Relaxed structures from a DFT study of the reaction B-O-H* + ZrCl4 → B-O-ZrCl3* + HCl (next cycle's ligand exchange; following O-H* + BCl3 → O-BCl2* + HCl and then O-BCl2* + H2O → O-BCl(OH)* + HCl and then O-BCl(OH)* + H2O → O-B(OH)2* + HCl; the grafted B is bonded to one O of the surface) on α-cristobalite SiO2(101) with 4.9 single silanols per nm²

They can include metastable forms, forms that only their symmetry keeps from distorting, and reference structures, such as a clean host or a free molecule. Many lattices were held, and may come from another functional. Learned potentials proposed many of the starting structures, and made any amorphous part.

A slab (1 B, 4 Cl, 17 H, 66 O, 32 Si and 1 Zr atoms), relaxed in r2SCAN+rVV10 with the first 40 atoms held:
121
Lattice="12.8567 0 0 -2.0524 12.6918 0 0 0 25" pbc="T T F"
H 7.08 2.814 6
H 3.353 5.987 6
H -0.375 9.16 6
H 8.755 12.333 6
H 1.73 0.184 6.474
H 10.859 3.357 6.474
H 7.132 6.53 6.474
H 3.405 9.703 6.474
O 5.86 1.102 7.332
O 2.133 4.275 7.332
O 11.262 7.448 7.332
O 7.535 10.621 7.332
Si 6.589 2.542 7.355
Si 2.862 5.715 7.355
Si -0.866 8.888 7.355
Si 8.264 12.061 7.355
Si 2.254 0.294 7.843
O 9.266 0.518 7.774
Si 11.383 3.467 7.843
O 5.539 3.691 7.774
Si 7.656 6.64 7.843
O 1.812 6.864 7.774
Si 3.929 9.813 7.843
O 10.942 10.037 7.774
O 0 2.816 7.898
O 9.129 5.989 7.898
O 5.402 9.162 7.898
O 1.675 12.335 7.898
Si 5.232 0.017 8.345
O 2.383 1.84 8.29
Si 1.505 3.19 8.345
O 11.512 5.013 8.29
Si 10.634 6.363 8.345
O 7.785 8.186 8.29
Si 6.907 9.536 8.345
O 4.058 11.358 8.29
O 7.806 2.577 8.414
O 4.078 5.75 8.414
O 0.351 8.923 8.414
O 9.48 12.096 8.414
Si 9.103 1.719 8.851
O 10.409 2.671 8.867
Si 5.38 4.893 8.853
O 6.681 5.849 8.866
Si 1.653 8.068 8.858
O 2.954 9.023 8.865
Si 10.775 11.239 8.851
O -0.771 12.188 8.868
O 5.31 0.647 9.819
O 1.51 3.794 9.846
O 10.668 6.994 9.829
O 6.908 10.19 9.823
O 8.88 1.138 10.34
O 10.533 10.674 10.344
O 5.194 4.319 10.353
O 1.475 7.528 10.372
Si 4.607 0.386 11.234
O 9.241 5.298 11.237
O 5.506 8.484 11.228
O 1.749 11.67 11.189
O 0.05 2.147 11.294
Si 0.858 3.549 11.304
Si 10.011 6.723 11.275
Si 6.267 9.914 11.275
O 3.575 1.605 11.492
O 8.977 7.919 11.612
O -0.115 4.781 11.666
O 5.228 11.088 11.675
Si 9.394 1.318 11.865
Si 5.698 4.516 11.884
Si 1.952 7.722 11.912
Si 11.039 10.844 11.87
O 10.852 0.654 12.037
O -0.338 10.209 12.005
O 7.167 3.899 12.105
O 3.428 7.123 12.148
O 9.544 2.876 12.262
O 5.79 6.074 12.284
O 2.048 9.29 12.328
Si 1.178 10.641 12.304
O -1.671 12.397 12.303
O 5.731 0.406 12.393
Si 12.372 1.075 12.398
O 2.046 3.53 12.413
Si 8.717 4.258 12.375
O 11.165 6.748 12.407
Si 4.982 7.468 12.388
O 7.446 9.934 12.381
Si 3.402 2.706 12.664
O 8.338 0.556 12.824
O 4.644 3.706 12.817
Si -0.356 5.922 12.798
Si 8.747 9.049 12.751
O 10.028 10.035 12.837
Si 5.012 12.262 12.772
O 0.909 6.929 12.85
O 1.325 11.482 13.698
H 2.999 0.848 13.792
O 12.523 1.769 13.846
O 8.923 4.943 13.836
O 5.232 8.171 13.834
O 3.258 1.759 14.022
O -0.69 5.269 14.243
H 6.136 8.107 14.179
O 8.374 8.345 14.17
O 4.689 11.626 14.244
H 9.786 4.813 14.253
H 8.787 7.498 14.375
H 5.022 10.739 14.429
H 0.117 1.307 14.572
H -0.061 4.656 14.64
B 1.567 11.305 15.03
H 3.222 12.376 15.284
O 1.16 10.197 15.665
O 2.322 12.318 15.675
Cl 5.855 2.261 15.775
Cl 1.518 0.371 16.078
Cl 2.586 3.885 16.177
Zr 3.586 1.737 16.314
H 1.362 10.188 16.606
Cl 3.788 1.413 18.624

A slab (1 B, 4 Cl, 17 H, 66 O, 32 Si and 1 Zr atoms), relaxed in r2SCAN+rVV10 with the first 40 atoms held:
121
Lattice="12.8567 0 0 -2.0524 12.6918 0 0 0 25" pbc="T T F"
H 7.08 2.814 6
H 3.353 5.987 6
H -0.375 9.16 6
H 8.755 12.333 6
H 1.73 0.184 6.474
H 10.859 3.357 6.474
H 7.132 6.53 6.474
H 3.405 9.703 6.474
O 5.86 1.102 7.332
O 2.133 4.275 7.332
O 11.262 7.448 7.332
O 7.535 10.621 7.332
Si 6.589 2.542 7.355
Si 2.862 5.715 7.355
Si -0.866 8.888 7.355
Si 8.264 12.061 7.355
Si 2.254 0.294 7.843
O 9.266 0.518 7.774
Si 11.383 3.467 7.843
O 5.539 3.691 7.774
Si 7.656 6.64 7.843
O 1.812 6.864 7.774
Si 3.929 9.813 7.843
O 10.942 10.037 7.774
O 0 2.816 7.898
O 9.129 5.989 7.898
O 5.402 9.162 7.898
O 1.675 12.335 7.898
Si 5.232 0.017 8.345
O 2.383 1.84 8.29
Si 1.505 3.19 8.345
O 11.512 5.013 8.29
Si 10.634 6.363 8.345
O 7.785 8.186 8.29
Si 6.907 9.536 8.345
O 4.058 11.358 8.29
O 7.806 2.577 8.414
O 4.078 5.75 8.414
O 0.351 8.923 8.414
O 9.48 12.096 8.414
Si 9.104 1.721 8.845
O 10.41 2.671 8.867
Si 5.38 4.892 8.854
O 6.681 5.849 8.867
Si 1.651 8.066 8.859
O 2.955 9.02 8.866
Si 10.776 11.239 8.854
O -0.771 12.188 8.868
O 5.302 0.646 9.823
O 1.537 3.795 9.845
O 10.673 7.006 9.822
O 6.894 10.172 9.833
O 8.878 1.138 10.33
O 5.199 4.303 10.349
O 1.454 7.521 10.369
O 10.541 10.692 10.356
Si 4.617 0.346 11.24
O 9.251 5.297 11.212
O 1.786 11.618 11.18
O 0.1 2.108 11.258
Si 0.89 3.521 11.298
Si 10.018 6.723 11.265
O 5.532 8.45 11.27
Si 6.282 9.883 11.298
O 3.566 1.536 11.546
O 8.985 7.91 11.618
O -0.108 4.732 11.661
O 5.237 11.053 11.713
Si 9.414 1.329 11.843
Si 5.706 4.48 11.88
Si 1.945 7.691 11.908
Si 11.049 10.841 11.885
O 10.868 0.654 12.001
O -0.326 10.213 12.012
O 7.187 3.882 12.093
O 3.42 7.081 12.1
O 9.574 2.885 12.24
O 5.779 6.032 12.301
O 2.04 9.251 12.344
Si 1.197 10.62 12.317
O 5.747 0.353 12.395
Si 12.383 1.075 12.377
O 2.067 3.502 12.421
Si 8.733 4.26 12.354
O 11.183 6.735 12.385
Si 4.965 7.424 12.404
O 7.475 9.929 12.384
O -1.676 12.388 12.354
Si 3.41 2.66 12.7
O 8.359 0.579 12.81
O 4.681 3.629 12.807
Si -0.358 5.88 12.78
O 0.911 6.879 12.849
Si 8.763 9.035 12.766
O 10.05 10.015 12.849
Si 5.061 12.256 12.776
O 1.298 11.478 13.705
H 3.104 0.798 13.848
O 12.491 1.85 13.791
O 8.945 4.947 13.814
O 5.13 8.096 13.869
O 3.24 1.739 14.078
H 9.839 4.886 14.182
O -0.733 5.206 14.21
O 8.399 8.326 14.181
H 8.751 7.444 14.349
H 6.017 8.111 14.251
O 4.907 11.733 14.32
H -0.257 4.413 14.482
H 4.327 10.972 14.503
H 0.026 1.466 14.589
B 1.859 11.41 14.969
H 6.522 0.439 15.244
O 2.62 10.301 15.261
Cl 6.264 1.669 15.682
O 1.696 12.435 15.817
Cl 3.814 3.99 16.035
H 2.87 10.279 16.192
Zr 3.496 1.638 16.392
Cl 1.113 1.551 16.6
Cl 4.125 1.46 18.648

A slab (1 B, 4 Cl, 17 H, 66 O, 32 Si and 1 Zr atoms), relaxed in r2SCAN+rVV10 with the first 40 atoms held:
121
Lattice="12.8567 0 0 -2.0524 12.6918 0 0 0 25" pbc="T T F"
H 7.08 2.814 6
H 3.353 5.987 6
H -0.375 9.16 6
H 8.755 12.333 6
H 1.73 0.184 6.474
H 10.859 3.357 6.474
H 7.132 6.53 6.474
H 3.405 9.703 6.474
O 5.86 1.102 7.332
O 2.133 4.275 7.332
O 11.262 7.448 7.332
O 7.535 10.621 7.332
Si 6.589 2.542 7.355
Si 2.862 5.715 7.355
Si -0.866 8.888 7.355
Si 8.264 12.061 7.355
Si 2.254 0.294 7.843
O 9.266 0.518 7.774
Si 11.383 3.467 7.843
O 5.539 3.691 7.774
Si 7.656 6.64 7.843
O 1.812 6.864 7.774
Si 3.929 9.813 7.843
O 10.942 10.037 7.774
O 0 2.816 7.898
O 9.129 5.989 7.898
O 5.402 9.162 7.898
O 1.675 12.335 7.898
Si 5.232 0.017 8.345
O 2.383 1.84 8.29
Si 1.505 3.19 8.345
O 11.512 5.013 8.29
Si 10.634 6.363 8.345
O 7.785 8.186 8.29
Si 6.907 9.536 8.345
O 4.058 11.358 8.29
O 7.806 2.577 8.414
O 4.078 5.75 8.414
O 0.351 8.923 8.414
O 9.48 12.096 8.414
Si 1.656 8.071 8.836
Si 9.107 1.719 8.854
O 10.408 2.677 8.864
Si 5.379 4.89 8.85
O 6.676 5.853 8.866
O 2.955 9.028 8.869
Si 10.78 11.236 8.855
O -0.772 12.191 8.867
O 5.221 0.659 9.821
O 1.511 3.838 9.826
O 10.676 7.008 9.822
O 6.887 10.182 9.826
O 8.933 1.14 10.35
O 5.19 4.295 10.34
O 1.492 7.478 10.327
O 10.598 10.637 10.346
O 9.191 5.355 11.211
Si 4.618 0.477 11.303
O 0.157 2.158 11.305
Si 0.886 3.601 11.297
Si 9.997 6.758 11.261
Si 6.291 10.006 11.311
O 5.519 8.575 11.384
O 1.797 11.74 11.383
O 3.588 1.671 11.639
O 8.99 7.98 11.581
O -0.146 4.795 11.65
O 5.279 11.201 11.688
Si 1.978 7.677 11.846
Si 9.471 1.366 11.866
Si 5.721 4.494 11.858
Si -1.741 10.832 11.872
O 10.932 0.721 12.069
O 7.187 3.866 12.063
O 3.455 7.073 12.111
O -0.258 10.207 12.067
O 9.609 2.94 12.209
O 5.861 6.075 12.191
O 2.144 9.249 12.245
O -1.604 12.394 12.238
Si 8.723 4.281 12.339
O 5.835 0.567 12.351
Si 12.47 1.081 12.397
O 2.074 3.676 12.393
O 11.138 6.744 12.405
Si 5.003 7.413 12.373
O 7.511 10.034 12.368
Si 1.262 10.614 12.4
Si 8.78 9.099 12.736
Si 3.378 2.808 12.785
Si -0.361 5.946 12.777
O 0.894 6.968 12.789
O 10.097 10.034 12.847
Si 5.066 12.381 12.799
O 8.432 0.629 12.854
O 4.682 3.764 12.851
O 8.896 4.961 13.806
O -0.238 1.671 13.894
O 5.235 7.963 13.934
O 1.486 11.117 13.926
H 2.872 9.172 13.961
H 6.156 8.266 14.1
O 8.323 8.379 14.121
O 3.007 2.148 14.219
O 4.647 11.808 14.238
H 0.651 1.731 14.268
H 9.713 4.774 14.286
O -0.616 5.338 14.254
H 8.715 7.534 14.369
H 3.651 1.614 14.694
H 0.148 5.149 14.809
H 5.229 11.275 14.809
O 2.936 9.473 14.887
B 2.188 10.663 15.011
Cl 2.836 6.324 15.227
Zr 4.304 8.013 16.111
Cl 5.919 9.861 16.196
O 2.096 11.307 16.18
Cl 5.873 6.476 16.933
H 2.543 10.862 16.914
Cl 3.072 8.704 18.005

A slab (1 B, 4 Cl, 17 H, 66 O, 32 Si and 1 Zr atoms), relaxed in r2SCAN+rVV10 with the first 40 atoms held:
121
Lattice="12.8567 0 0 -2.0524 12.6918 0 0 0 25" pbc="T T F"
H 7.08 2.814 6
H 3.353 5.987 6
H -0.375 9.16 6
H 8.755 12.333 6
H 1.73 0.184 6.474
H 10.859 3.357 6.474
H 7.132 6.53 6.474
H 3.405 9.703 6.474
O 5.86 1.102 7.332
O 2.133 4.275 7.332
O 11.262 7.448 7.332
O 7.535 10.621 7.332
Si 6.589 2.542 7.355
Si 2.862 5.715 7.355
Si -0.866 8.888 7.355
Si 8.264 12.061 7.355
Si 2.254 0.294 7.843
O 9.266 0.518 7.774
Si 11.383 3.467 7.843
O 5.539 3.691 7.774
Si 7.656 6.64 7.843
O 1.812 6.864 7.774
Si 3.929 9.813 7.843
O 10.942 10.037 7.774
O 0 2.816 7.898
O 9.129 5.989 7.898
O 5.402 9.162 7.898
O 1.675 12.335 7.898
Si 5.232 0.017 8.345
O 2.383 1.84 8.29
Si 1.505 3.19 8.345
O 11.512 5.013 8.29
Si 10.634 6.363 8.345
O 7.785 8.186 8.29
Si 6.907 9.536 8.345
O 4.058 11.358 8.29
O 7.806 2.577 8.414
O 4.078 5.75 8.414
O 0.351 8.923 8.414
O 9.48 12.096 8.414
Si 9.103 1.72 8.841
Si 5.383 4.896 8.846
Si 1.647 8.067 8.849
O 10.41 2.67 8.865
O 6.681 5.854 8.865
O 2.955 9.016 8.871
Si 10.775 11.236 8.852
O -0.771 12.186 8.868
O 1.562 3.798 9.847
O 10.689 7.01 9.819
O 6.917 10.168 9.833
O 5.277 0.603 9.854
O 8.851 1.135 10.316
O 5.222 4.322 10.346
O 1.411 7.499 10.344
O 10.545 10.649 10.338
O 0.13 2.069 11.184
O 9.279 5.286 11.192
Si 4.664 0.308 11.315
Si 0.911 3.478 11.292
Si 10.049 6.709 11.264
O 5.526 8.476 11.267
Si 6.308 9.897 11.303
O 1.827 11.578 11.275
O 9.014 7.886 11.634
O 3.621 1.496 11.666
O -0.1 4.672 11.679
O 5.293 11.083 11.712
Si 9.439 1.32 11.809
O 10.885 0.616 11.889
Si 5.749 4.514 11.865
Si 1.948 7.609 11.863
Si 11.066 10.808 11.862
O 3.431 6.994 11.971
O -0.312 10.157 11.978
O 7.218 3.896 12.092
O 9.621 2.878 12.194
Si 12.392 1.039 12.292
Si 8.777 4.246 12.336
O 5.83 6.069 12.297
Si 4.942 7.417 12.346
Si 1.203 10.529 12.332
O -1.653 12.362 12.28
O 2.066 3.428 12.442
O 11.221 6.701 12.377
O 2.063 9.158 12.354
O 7.491 9.887 12.399
O 5.798 0.31 12.466
Si 3.453 2.679 12.747
O 8.408 0.607 12.812
O 4.696 3.703 12.79
Si -0.342 5.825 12.791
O 0.955 6.798 12.842
Si 8.793 9.011 12.782
O 10.072 10.003 12.844
Si 5.141 12.245 12.842
O 12.465 1.825 13.703
O 9 4.925 13.798
O 4.914 8.089 13.83
O 1.299 11.212 13.808
H 9.889 4.841 14.175
O -0.722 5.194 14.234
O 8.466 8.307 14.205
O 3.47 2.02 14.272
H 8.781 7.406 14.344
H 5.757 8.238 14.275
O 5.13 11.687 14.35
H -0.141 1.311 14.487
H 3.015 9.392 14.523
H -0.187 4.477 14.6
H 4.556 10.957 14.621
H 4.337 2.233 14.692
B 2.082 11.114 14.895
O 2.977 10.119 15.162
Cl -1.013 12.495 15.552
O 2.026 12.148 15.832
Zr 2.707 1.318 16.398
Cl 1.384 3.281 16.386
H 2.752 12.1 16.471
Cl 4.978 2.206 16.732
Cl 2.555 0.635 18.626

A slab (1 B, 4 Cl, 17 H, 66 O, 32 Si and 1 Zr atoms), relaxed in r2SCAN+rVV10 with the first 40 atoms held:
121
Lattice="12.8567 0 0 -2.0524 12.6918 0 0 0 25" pbc="T T F"
H 7.08 2.814 6
H 3.353 5.987 6
H -0.375 9.16 6
H 8.755 12.333 6
H 1.73 0.184 6.474
H 10.859 3.357 6.474
H 7.132 6.53 6.474
H 3.405 9.703 6.474
O 5.86 1.102 7.332
O 2.133 4.275 7.332
O 11.262 7.448 7.332
O 7.535 10.621 7.332
Si 6.589 2.542 7.355
Si 2.862 5.715 7.355
Si -0.866 8.888 7.355
Si 8.264 12.061 7.355
Si 2.254 0.294 7.843
O 9.266 0.518 7.774
Si 11.383 3.467 7.843
O 5.539 3.691 7.774
Si 7.656 6.64 7.843
O 1.812 6.864 7.774
Si 3.929 9.813 7.843
O 10.942 10.037 7.774
O 0 2.816 7.898
O 9.129 5.989 7.898
O 5.402 9.162 7.898
O 1.675 12.335 7.898
Si 5.232 0.017 8.345
O 2.383 1.84 8.29
Si 1.505 3.19 8.345
O 11.512 5.013 8.29
Si 10.634 6.363 8.345
O 7.785 8.186 8.29
Si 6.907 9.536 8.345
O 4.058 11.358 8.29
O 7.806 2.577 8.414
O 4.078 5.75 8.414
O 0.351 8.923 8.414
O 9.48 12.096 8.414
Si 9.107 1.721 8.85
Si 5.375 4.893 8.846
Si 1.651 8.07 8.846
O 10.409 2.677 8.864
O 6.682 5.843 8.868
O 2.957 9.02 8.869
Si 10.776 11.237 8.854
O -0.773 12.189 8.867
O 5.269 0.616 9.847
O 1.541 3.831 9.823
O 10.68 6.953 9.849
O 6.937 10.175 9.826
O 8.917 1.158 10.346
O 5.131 4.316 10.331
O 10.561 10.657 10.346
O 1.44 7.521 10.352
O 0.099 2.118 11.2
O 5.577 8.448 11.24
O 1.767 11.62 11.247
Si 4.647 0.327 11.307
Si 0.878 3.534 11.258
O 9.237 5.309 11.324
Si 10.053 6.704 11.314
Si 6.316 9.891 11.287
O -0.14 4.731 11.626
O 9.058 7.926 11.648
O 3.63 1.536 11.665
O 5.274 11.058 11.667
Si 5.683 4.481 11.842
Si 9.422 1.338 11.873
Si 1.98 7.667 11.865
Si 11.071 10.836 11.873
O 7.137 3.796 11.953
O 3.459 7.053 12.01
O -0.316 10.176 12.034
O 10.896 0.706 12.059
Si 12.437 1.078 12.342
O 9.537 2.892 12.314
O 5.837 6.033 12.264
Si 4.998 7.41 12.344
O -1.63 12.396 12.263
O 5.779 0.263 12.448
O 2.048 3.518 12.374
Si 8.637 4.233 12.373
O 11.218 6.685 12.442
O 2.071 9.216 12.36
O 7.493 9.91 12.389
Si 1.2 10.587 12.351
Si 3.398 2.718 12.734
O 8.384 0.559 12.811
O 4.635 3.73 12.818
Si -0.296 5.852 12.786
O 0.973 6.857 12.835
Si 8.798 9.049 12.788
Si 5.116 12.196 12.825
O 10.062 10.058 12.862
O -0.092 1.702 13.806
O 8.685 4.951 13.833
O 5.051 8.08 13.823
O 1.34 11.307 13.809
H 12.378 2.542 14.08
O 3.128 2.045 14.226
O -0.436 5.087 14.211
H 5.915 8.199 14.239
O 8.453 8.34 14.206
O 5.114 11.565 14.303
H 2.197 1.775 14.374
H 8.812 7.459 14.365
H 2.804 9.314 14.5
H 4.614 10.764 14.511
H 8.293 4.47 14.571
H 0.181 5.31 14.912
B 2.182 11.161 14.862
O 2.913 10.038 15.13
Cl 6.14 2.166 15.161
O 2.362 12.213 15.743
Zr 4.051 1.852 16.339
H 2.997 11.972 16.435
Cl 1.789 1.052 16.635
Cl 3.639 4.127 16.786
Cl 4.975 1.067 18.367

A slab (1 B, 4 Cl, 17 H, 66 O, 32 Si and 1 Zr atoms), relaxed in r2SCAN+rVV10 with the first 40 atoms held:
121
Lattice="12.8567 0 0 -2.0524 12.6918 0 0 0 25" pbc="T T F"
H 7.08 2.814 6
H 3.353 5.987 6
H -0.375 9.16 6
H 8.755 12.333 6
H 1.73 0.184 6.474
H 10.859 3.357 6.474
H 7.132 6.53 6.474
H 3.405 9.703 6.474
O 5.86 1.102 7.332
O 2.133 4.275 7.332
O 11.262 7.448 7.332
O 7.535 10.621 7.332
Si 6.589 2.542 7.355
Si 2.862 5.715 7.355
Si -0.866 8.888 7.355
Si 8.264 12.061 7.355
Si 2.254 0.294 7.843
O 9.266 0.518 7.774
Si 11.383 3.467 7.843
O 5.539 3.691 7.774
Si 7.656 6.64 7.843
O 1.812 6.864 7.774
Si 3.929 9.813 7.843
O 10.942 10.037 7.774
O 0 2.816 7.898
O 9.129 5.989 7.898
O 5.402 9.162 7.898
O 1.675 12.335 7.898
Si 5.232 0.017 8.345
O 2.383 1.84 8.29
Si 1.505 3.19 8.345
O 11.512 5.013 8.29
Si 10.634 6.363 8.345
O 7.785 8.186 8.29
Si 6.907 9.536 8.345
O 4.058 11.358 8.29
O 7.806 2.577 8.414
O 4.078 5.75 8.414
O 0.351 8.923 8.414
O 9.48 12.096 8.414
Si 9.1 1.719 8.842
Si 5.382 4.895 8.845
Si 1.648 8.066 8.85
O 10.408 2.668 8.867
O 6.68 5.854 8.866
O 2.955 9.017 8.87
Si 10.78 11.237 8.853
O -0.772 12.192 8.867
O 5.263 0.639 9.834
O 1.566 3.807 9.845
O 10.67 7.002 9.827
O 6.919 10.165 9.835
O 8.839 1.121 10.313
O 5.218 4.312 10.341
O 1.421 7.495 10.344
O 10.594 10.644 10.344
O 0.113 2.104 11.178
O 9.271 5.302 11.24
Si 4.656 0.351 11.295
Si 0.908 3.504 11.29
Si 10.045 6.723 11.286
O 5.532 8.488 11.293
Si 6.308 9.91 11.305
O 1.867 11.6 11.277
O 3.592 1.516 11.655
O -0.094 4.707 11.672
O 9.026 7.915 11.666
O 5.291 11.102 11.697
Si 9.446 1.301 11.8
O 10.896 0.606 11.859
Si 5.751 4.503 11.857
Si 1.967 7.62 11.86
Si -1.742 10.838 11.866
O 3.447 6.991 11.972
O -0.261 10.208 12.042
O 7.214 3.871 12.08
O 9.617 2.861 12.175
Si 12.392 1.056 12.276
Si 8.769 4.224 12.349
O 5.85 6.06 12.275
O 2.103 9.168 12.329
O -1.626 12.4 12.252
O 5.829 0.423 12.402
O 2.055 3.446 12.449
O 11.227 6.722 12.391
Si 4.959 7.404 12.354
O 7.494 9.926 12.403
Si 1.275 10.555 12.361
Si 3.442 2.691 12.748
O 8.446 0.559 12.827
O 4.69 3.71 12.788
Si -0.328 5.851 12.796
O 0.967 6.824 12.845
Si 8.81 9.067 12.786
O 10.099 10.044 12.839
Si 5.105 12.281 12.797
O 12.433 1.826 13.696
O 8.973 4.84 13.837
O 1.467 11.243 13.816
O 4.966 8.037 13.855
H 9.861 4.768 14.214
O -0.694 5.215 14.24
O 8.46 8.428 14.237
O 3.468 2.021 14.268
H 5.799 8.003 14.34
O 4.796 11.704 14.279
H -0.132 1.32 14.471
H -0.134 4.525 14.619
H 9.003 7.706 14.566
H 4.324 2.253 14.696
H 5.431 11.117 14.697
H 2.973 9.309 14.763
B 2.09 11.057 15.001
O 2.75 9.964 15.436
Cl -0.998 12.455 15.475
O 2.012 12.128 15.911
Zr 2.702 1.274 16.387
Cl 1.34 3.222 16.356
H 2.676 12.034 16.609
Cl 4.934 2.23 16.763
Cl 2.483 0.607 18.616

A slab (1 B, 3 Cl, 16 H, 66 O, 32 Si and 1 Zr atoms), relaxed in r2SCAN+rVV10 with the first 40 atoms held:
119
Lattice="12.8567 0 0 -2.0524 12.6918 0 0 0 25" pbc="T T F"
H 7.08 2.814 6
H 3.353 5.987 6
H -0.375 9.16 6
H 8.755 12.333 6
H 1.73 0.184 6.474
H 10.859 3.357 6.474
H 7.132 6.53 6.474
H 3.405 9.703 6.474
O 5.86 1.102 7.332
O 2.133 4.275 7.332
O 11.262 7.448 7.332
O 7.535 10.621 7.332
Si 6.589 2.542 7.355
Si 2.862 5.715 7.355
Si -0.866 8.888 7.355
Si 8.264 12.061 7.355
Si 2.254 0.294 7.843
O 9.266 0.518 7.774
Si 11.383 3.467 7.843
O 5.539 3.691 7.774
Si 7.656 6.64 7.843
O 1.812 6.864 7.774
Si 3.929 9.813 7.843
O 10.942 10.037 7.774
O 0 2.816 7.898
O 9.129 5.989 7.898
O 5.402 9.162 7.898
O 1.675 12.335 7.898
Si 5.232 0.017 8.345
O 2.383 1.84 8.29
Si 1.505 3.19 8.345
O 11.512 5.013 8.29
Si 10.634 6.363 8.345
O 7.785 8.186 8.29
Si 6.907 9.536 8.345
O 4.058 11.358 8.29
O 7.806 2.577 8.414
O 4.078 5.75 8.414
O 0.351 8.923 8.414
O 9.48 12.096 8.414
Si 9.111 1.724 8.849
Si 10.775 11.237 8.85
O 10.411 2.679 8.864
Si 5.378 4.893 8.857
O 6.68 5.849 8.864
Si 1.649 8.065 8.851
O 2.953 9.02 8.869
O -0.771 12.184 8.869
O 5.238 0.617 9.847
O 1.546 3.839 9.819
O 10.674 7.015 9.817
O 6.929 10.156 9.837
O 1.432 7.487 10.344
O 10.518 10.662 10.335
O 8.953 1.159 10.353
O 5.191 4.327 10.359
O 0.182 2.102 11.222
O 9.215 5.33 11.196
Si 4.603 0.39 11.312
Si 0.905 3.553 11.267
Si 10.004 6.744 11.254
O 5.478 8.501 11.28
Si 6.286 9.903 11.291
O 1.781 11.654 11.344
O -0.16 4.72 11.609
O 8.979 7.942 11.596
O 5.287 11.128 11.64
O 3.598 1.595 11.667
Si 9.476 1.387 11.872
Si 5.687 4.518 11.894
Si 1.926 7.642 11.876
Si 11.047 10.819 11.855
O -0.343 10.148 11.959
O 10.939 0.766 12.117
O 7.167 3.909 12.1
O 3.405 7.034 12.06
O 9.569 2.947 12.266
O 5.799 6.082 12.295
O 2.04 9.201 12.311
O -1.628 12.369 12.27
O 5.797 0.412 12.413
Si 12.499 1.088 12.375
O 2.067 3.609 12.387
Si 8.705 4.309 12.355
O 11.165 6.739 12.379
Si 4.93 7.44 12.386
O 7.44 9.916 12.424
Si 1.159 10.553 12.354
Si -0.388 5.852 12.748
Si 5.106 12.31 12.723
O 8.425 0.596 12.811
Si 3.371 2.741 12.805
O 4.658 3.722 12.85
O 0.895 6.84 12.829
Si 8.76 9.037 12.772
O 10.028 10.043 12.84
O -0.116 1.78 13.827
O 8.908 5.036 13.8
O 5.011 8.118 13.864
O 1.182 11.15 13.859
H 0.793 1.749 14.169
O 2.992 2.086 14.229
H 9.78 4.929 14.207
O -0.747 5.149 14.169
O 8.45 8.299 14.18
O 4.882 11.62 14.21
H -0.365 4.281 14.349
H 8.724 7.377 14.274
H 5.85 8.074 14.338
H 5.487 10.9 14.457
H 3.565 1.396 14.634
B 2.026 11.461 14.863
O 4.439 0.004 15.257
H 2.818 9.599 15.317
O 2.689 10.497 15.646
Cl 7.302 1.58 16.036
Zr 4.076 12.262 16.373
Cl 5.674 10.499 16.807
Cl 3.174 12.513 18.514

A slab (1 B, 3 Cl, 16 H, 66 O, 32 Si and 1 Zr atoms), relaxed in r2SCAN+rVV10 with the first 40 atoms held:
119
Lattice="12.8567 0 0 -2.0524 12.6918 0 0 0 25" pbc="T T F"
H 7.08 2.814 6
H 3.353 5.987 6
H -0.375 9.16 6
H 8.755 12.333 6
H 1.73 0.184 6.474
H 10.859 3.357 6.474
H 7.132 6.53 6.474
H 3.405 9.703 6.474
O 5.86 1.102 7.332
O 2.133 4.275 7.332
O 11.262 7.448 7.332
O 7.535 10.621 7.332
Si 6.589 2.542 7.355
Si 2.862 5.715 7.355
Si -0.866 8.888 7.355
Si 8.264 12.061 7.355
Si 2.254 0.294 7.843
O 9.266 0.518 7.774
Si 11.383 3.467 7.843
O 5.539 3.691 7.774
Si 7.656 6.64 7.843
O 1.812 6.864 7.774
Si 3.929 9.813 7.843
O 10.942 10.037 7.774
O 0 2.816 7.898
O 9.129 5.989 7.898
O 5.402 9.162 7.898
O 1.675 12.335 7.898
Si 5.232 0.017 8.345
O 2.383 1.84 8.29
Si 1.505 3.19 8.345
O 11.512 5.013 8.29
Si 10.634 6.363 8.345
O 7.785 8.186 8.29
Si 6.907 9.536 8.345
O 4.058 11.358 8.29
O 7.806 2.577 8.414
O 4.078 5.75 8.414
O 0.351 8.923 8.414
O 9.48 12.096 8.414
Si 9.11 1.72 8.847
Si 1.65 8.065 8.848
Si 10.777 11.239 8.847
O 10.407 2.679 8.863
Si 5.377 4.891 8.855
O 6.678 5.851 8.867
O 2.956 9.018 8.87
O -0.771 12.188 8.867
O 5.262 0.645 9.834
O 1.548 3.84 9.82
O 10.642 7.007 9.826
O 6.919 10.156 9.837
O 8.955 1.115 10.334
O 1.447 7.474 10.337
O 10.544 10.661 10.335
O 5.176 4.322 10.355
O 0.134 2.142 11.216
O 1.795 11.649 11.243
Si 4.618 0.384 11.29
Si 0.898 3.569 11.268
O 9.181 5.37 11.263
Si 9.992 6.767 11.282
O 5.511 8.517 11.336
Si 6.292 9.946 11.303
O -0.136 4.758 11.616
O 8.996 7.99 11.638
O 3.591 1.574 11.652
O 5.285 11.153 11.653
Si 9.47 1.372 11.849
Si 11.092 10.859 11.843
Si 5.684 4.482 11.886
Si 1.924 7.66 11.869
O -0.306 10.181 11.977
O 10.931 0.739 12.114
O 7.157 3.864 12.073
O 3.405 7.041 12.079
O 9.586 2.944 12.169
O -1.59 12.417 12.225
O 5.79 6.055 12.29
O 2.078 9.22 12.26
Si 1.216 10.582 12.313
O 5.777 0.396 12.42
Si 12.484 1.103 12.359
O 2.06 3.581 12.392
Si 8.692 4.277 12.365
O 11.167 6.755 12.388
Si 4.935 7.408 12.356
O 7.461 9.968 12.419
O 8.411 0.627 12.812
Si 3.367 2.711 12.792
O 4.653 3.694 12.846
Si -0.381 5.882 12.759
O 0.886 6.888 12.825
Si 8.799 9.115 12.779
O 10.061 10.123 12.847
Si 5.097 12.314 12.78
O -0.138 1.771 13.824
O 1.326 11.267 13.772
O 8.816 4.858 13.865
O 5.091 8.08 13.887
H 6.009 8.336 14.101
H 0.77 1.738 14.163
O 2.987 2.051 14.222
H 9.693 5.07 14.209
O -0.722 5.186 14.184
O 8.544 8.341 14.178
O 4.87 11.69 14.255
H -0.336 4.324 14.374
H 3.514 1.346 14.628
H 5.613 11.316 14.745
B 2.084 11.175 14.899
H 8.399 8.836 14.99
O 2.707 10.007 15.254
Cl 2.949 6.502 15.423
O 2.131 12.313 15.655
Zr 3.892 8.628 15.843
Cl 6.176 9.507 16.204
H 2.703 12.243 16.425
Cl 3.448 8.692 18.148
